Calculated properties

Calculations on the In(OH)2(H2O)-PH2 InP cluster at the second transition state of aqueous H2O2 oxidation of its In-P bond (4 further explicit waters, etchant at 1 mol/L, multistep oxidation; at this point: 2 H transfers) with B3LYP-D4/C-PCM yield an In-P bond distance (bond to the leaving group) of 2.664 angstrom and a magnitude of the imaginary vibrational frequency of 767 cm^-1.